Simulation summary

Compound  Space group  Case  Functional  Remark  Result
amorphous SiO2 surface with an OH density of 4.1 nm⁻²  -  reaction O-H* + Ru(tmm)(CO)3 → O-Ru(CO)3(tmm·H)* (Ru(tmm)(CO)3 = tricarbonyl(trimethylenemethane)ruthenium) at a full inhibitor layer of tris(dimethylamino)(methyl)silane (bound by SiMe(NMe2)3 + H* → SiC5H15N2* + C2H7N; 1.4 per nm²), 1.45 nm² cell  rev-vdW-DF2//r²SCAN+rVV10  not checked against measurements; one patch of a glass that a learned potential made; the slab has a lower form  final-state energy with products adsorbed, relative to reactants at infinite separation 0.01 eV
gaseous ZrClF3  -  -  ωB97X-D3(BJ)  -  magnitude of the dipole moment 0.17 D
the reaction Al(N(CH3)2)Cl* → AlCl* + N(CH3)2* on Al/Rh-terminated RhAl(110)  -  -  RPBE//rev-vdW-DF2  -  reaction barrier measured from the adsorbed reactant 0.82 eV
zinc-blende AlAs  F-43m  Ti on Al's site  r²SCAN with HSE06 band edges  such peaks were too low in GaN; this method missed its lab check on levels  emission maximum assuming radiative electron capture by a center of charge +1 0.92 eV
excess La atom dissolved in OSG (SiCOH) with 1 methyl : 3 Si  -  charge +1, Fermi level at mid-gap, mean over cells' lowest sites  HSE06 on r²SCAN geometries  not checked against measurements; the glass is a bond-switching model  solution energy relative to a free La atom -5.29 eV
CH3OH adsorbed on Rh(111) precovered with 1.9 acac per nm²  -  1.57 nm² cell, acac: acetylacetonate  RPBE//rev-vdW-DF2  the same calculation in rev-vdW-DF2 missed its lab check on clean surfaces  adsorption energy, with more negative values meaning stronger binding -0.05 eV
reaction Al(acac)(CH3)2* → Al(CH3)2* + acac* on Mo(321)  -  acac: acetylacetonate  harmonic transition-state theory on r²SCAN+rVV10//rev-vdW-DF2  the same calculation in rev-vdW-DF2 missed its lab check on barriers; the barrier may be far too high, as the path may not begin at the reactant's lowest pose  log10(kf/s⁻¹) at 200 °C 2.9; log10(kf/s⁻¹) at 300 °C 4.8; log10(kf/s⁻¹) at 400 °C 6.1; 300 °C reverse rate constant per site at unit coverages, log10(k/s⁻¹) 3.5; common logarithm of the reaction probability per molecule striking the surface from the gas at 300 °C 0.0
[CrF2(OH)2(H2O)2]- (solvent: water)  -  octahedral, quartet  B3LYP-D4/C-PCM with 12 explicit outer waters  -  average bond distance r(Cr–F) 1.929 angstrom; average Cr–OH bond length 1.953 angstrom; average Cr–Ow bond distance 2.077 angstrom; count of donated hydrogen bonds to outer-sphere water 6; number of H-bonds accepted from outer-shell waters 7
clean (110) facet of W  -  HfI4 adsorbed on a full inhibitor layer of trimethoxy(propyl)silane (bound by Si(nPr)(OMe)3 → SiC5H13O2* + CH2O* + ½ H2; 2.0 per nm²), 1.48 nm² cell, gas at 10 Pa  transition-state theory on rev-vdW-DF2//r²SCAN+rVV10  not checked against measurements; with estimated vibrations  log10 of the fractional coverage of physisorbed or chemisorbed intact molecules in equilibrium with the gas at 250 °C, not counting reactions -8.6
clean GaN(10-10) surface  -  reacted SiMe3(NMe2) (split into C4H12NSi (on Ga and N) and CH3 (on Ga)), coverage 1.01 per nm²  r²SCAN on r²SCAN+rVV10 geometries  other products may be lower  change in vacuum level on adsorption (after minus before) -1.07 eV
pristine (010) facet of Pnma NiSi (smallest lattice constant b)  -  Mo atom (bonded to O and 4 Cl, and to Si and Ni of the surface) of intact adsorbed MoOCl4, coverage 0.89 per nm²  r²SCAN on r²SCAN+rVV10 geometries  the thin slab distorts; the surface is metastable, as it has a lower form; at best metastable, as a reacted form is lower  ground-state q_Bader(Mo) 1.64 e; Bader charge of Mo with the core hole (hole charge included) 1.24 e; increase in the adsorbate's Bader electron population with the core hole (an overestimate of the charge transfer) 1.21
the reaction SiBr2Cl* → SiBr2* + Cl* on Si-terminated TaSi2(10-12)  -  -  RPBE//rev-vdW-DF2  -  reaction barrier measured from the adsorbed reactant 0.04 eV